Simulation summary

Task: estimate the HSE06 result for near-interface O interstitial in the o-HfO2(100)/a-SiO2 stack (z = 1.2 Å into a-SiO2 (z = 0 at interface 1), nearest bonded atoms 2 O at q = +2, 1 Hf and 1 Si at q = -2) (remark: one site in one model; shallow levels aren't counted; includes a wider rearrangement of the stack; the defect moves or rebonds away from this site; its depth differs with its charge).
Answer: stable charge with the Fermi level at the VBM of orthorhombic HfO2 2 e and stable charge with the Fermi level at the CBM of orthorhombic HfO2 -2 e